Computed values

| Crystal | Space group | System | Functional | Remark | Result | experiment |
|---|---|---|---|---|---|---|
| Mg2CrN3 | Cmc21 | at 600 K | r2SCAN meta-GGA | - | median phonon mean free path for heat conduction 33 nm; median vg (heat carriers) 4.5 km s⁻¹; median lifetime of heat-carrying phonons 6.0 ps | - |
| MgTi2O5 (magnesium dititanate) | Cmcm, No. 63 | at a temperature of 300 K | r2SCAN meta-GGA | - | lattice thermal conductivity along the a axis 5.5 W/m-K; lattice thermal conductivity κl in the b direction 3.6 W/m-K; lattice thermal conductivity along the c axis 3.8 W/m-K | - |
| CoSn(BO3)2 | R-3, No. 148 | at a temperature of 300 K | r²SCAN+U | - | lattice thermal conductivity along the a axis 16 W/m-K; lattice thermal conductivity κl in the b direction 16 W/m-K; lattice thermal conductivity along the c axis 13 W/m-K | - |
| PbTiO3 (PTO) | P21/m, No. 11 | at a temperature of 300 K | r2SCAN meta-GGA | - | median phonon mean free path for heat conduction 5.4 nm; median vg (heat carriers) 2.3 km s⁻¹; median lifetime of heat-carrying phonons 4.3 ps | - |
| NbSbO4 | Pnna | - | r2SCAN meta-GGA | - | energy above the convex hull 0.0 meV per atom; cohesive energy 5.69 eV per atom; mass density 5.58 g cm⁻³; formation energy per atom including spin-orbit coupling -2.294 eV per atom | NbSbO4 (stibiocolumbite, Pna21): density = 5.728 g/cm³ (calculated from X-ray cell) |
| K3DySi2O7 | P63/mcm, No. 193 | at a temperature of 300 K | r2SCAN meta-GGA | - | lattice thermal conductivity along the a axis 1.1 W/m-K; lattice thermal conductivity κl in the b direction 1.1 W/m-K; lattice thermal conductivity along the c axis 1.3 W/m-K | - |
| hexagonal Pd2Ge | P-62m | - | r2SCAN meta-GGA | - | ωp 4.9 eV; r.m.s. band velocity at the Fermi level 0.82 ×10⁶ m/s; spin-summed Fermi-level DOS 0.21 per eV per atom; λe-ph 0.31; electron–phonon transport coupling constant λtr 0.35; energy below which phonons contribute 50% of the transport coupling constant λtr 8.9 meV | - |
| MgZnTi2O6 | R3, No. 146 | at a temperature of 600 K | r2SCAN meta-GGA | - | cubic force at classical thermal amplitudes (% of harmonic) 21; 100 × τ_4ph⁻¹/τ_total⁻¹ for heat-carrying modes 17; tunnelling contribution as a percentage of thermal conductivity 27 | - |
| Ca4Ta2O9 | P-3c1, No. 165 | p-type carriers | HSE06 + SOC | The holes are so heavy that they may hop rather than move in bands, which the calculation assumes | thermoelectric power (TEP) at 900 K with doping of 1e+18 per cubic centimetre 869 uV/K; thermoelectric power (TEP) at 900 K with doping of 1e+19 per cubic centimetre 671 uV/K; thermoelectric power (TEP) at 900 K with doping of 1e+20 per cubic centimetre 473 uV/K; thermoelectric power (TEP) at 900 K with doping of 1e+21 per cubic centimetre 273 uV/K | - |
| Sr3RuO6 | R-3 | - | r2SCAN meta-GGA | - | shortest Ru–O distance 1.93 Å; shortest Sr–O distance 2.46 Å | - |
| CuScS2 | P3m1 | electrons | HSE06 + SOC | - | thermoelectric power (TEP) at 300 K with doping of 1e+18 per cubic centimetre -590 uV/K; thermoelectric power (TEP) at 300 K with doping of 1e+19 per cubic centimetre -393 uV/K; thermoelectric power (TEP) at 300 K with doping of 1e+20 per cubic centimetre -204 uV/K; thermoelectric power (TEP) at 300 K with doping of 1e+21 per cubic centimetre -69 uV/K | - |
| CoSnTeO6 | P-31c, No. 163 | at a temperature of 300 K | r²SCAN+U | - | lattice thermal conductivity κL 8.2 W/m-K; κL (isotopically pure) 8.3 W/m-K; lattice thermal conductivity κL for 100 nm grains 5.4 W/m-K; lattice component of thermal diffusivity 3.2 mm²/s; CV per unit volume 2.61 MJ/(m³ K); heat-capacity-weighted anharmonic phonon linewidth as a percentage of frequency 1.2 | - |